Computed values

| formula | case | functional | remark | result |
|---|---|---|---|---|
| amorphous SiO2 with 4.1 OH per nm², carrying the product of O-H* + Mo(PhEt)2 → O-Mo(PhEt)(PhEt·H)* | reaction Mo(PhEt)(PhEt·H)* + H2 → MoH(PhEt)* + PhEt·H2, 1.45 nm² surface unit cell | HSE06-D3(BJ)//r²SCAN+rVV10 | not checked against measurements; a lower path may exist; one patch of a glass that a learned potential made; the precursor's own reaction is doubtful; the slab has a lower form | surface reaction barrier starting from the adsorbed state 0.89 eV; apparent activation energy relative to the separated reactants 0.79 eV |
| Si(110) with a full layer of H, one on each top Si atom | etch step I(g) → I (on its neighbour Si), with the surface's Si-Si parted (the first reaction of I• near the Si-Si chain bond of (*Si)(*SiH)2SiI), surface unit cell of 1.25 nm² | rev-vdW-DF2//r²SCAN+rVV10 | r2SCAN+rVV10 missed its lab check on barriers; a barrierless path may exist; another bond may react more easily; semilocal DFT tends to lower or remove radicals' barriers | E(TS) − E(adsorbed state) 0.21 eV; reverse barrier 0.09 eV |
| amorphous Si3N4 with 4.3 NH2 and 4.3 NH per nm², carrying the product of N-H* + Mo(NMe2)4 → N-Mo(NMe2)3* + HNMe2 | reaction Mo(NMe2)3* + H2 → MoH(NMe2)2* + HNMe2, 1.16 nm² cell | r²SCAN+rVV10 | not checked against measurements; its edge-sharing tetrahedra may be unusually reactive; one patch of a glass that a learned potential made; the reference surface relaxed to a lower form; the slab has a lower form | surface reaction barrier starting from the adsorbed state 1.04 eV; apparent activation energy relative to the separated reactants 0.89 eV; net reaction energy with reactants and products at infinite separation and the surface annealed 0.81 eV |
| Si0.5Ge0.5(100)-(2×1), with one H on each dimer atom | reaction Ge2H6 → GeH2(GeH3)* + H* (opening one of the surface's Si-Ge bonds), 1.22 nm² cell | ωB97M-V//r²SCAN+rVV10 | r2SCAN+rVV10 missed its lab check on barriers; one random arrangement of the alloy | surface reaction barrier starting from the adsorbed state 2.19 eV; apparent activation energy relative to the separated reactants 1.69 eV |